formula  symmetry  case  functional  density of states within about 0.4 eV of the Fermi level [states/eV per atom]
Pt1 S1 Se2 Y4  P2/m, no. 10  -  HSE06  0.443
Mg2 Pt3 Ta1  P4/mmm, no. 123  Cd_Mg center, 1 of 8 replaced  LDA  0.407
Sc1 Si4 Ti1 Zr4  P4/m, no. 83  Ni_Si center, 1 of 16 replaced  LDA  0.881
C8 Hf1 Ta3 V4  Pm, no. 6  neutral Hf_Ta center (site 1 of 3), cell size N_atoms = 32  HSE06  0.309